We ran r2SCAN on K2Ge4Se9 [P1] and found that its formation energy from the elements is -0.57 eV atom⁻¹.